C12H23Al2NO (#2) was studied in r2SCAN+rVV10, where its avg. Bader vol. (N) equals 14.9 Å³, its avg. Bader vol. (H) equals 6.9 Å³, its avg. Bader vol. (Al) equals 4.8 Å³, its avg. Bader vol. (C) equals 12.6 Å³ and its avg. Bader vol. (O) equals 11.7 Å³.